## lutetium copper silicide (LuCuSi) [P63mc], (0001) in-plane biaxial strain of +2%
PET-OMat-S (machine-learned potential) results
E(ε) − E(0): 6.028 meV/atom
⟨σ∥⟩ (tension positive): 3.108 GPa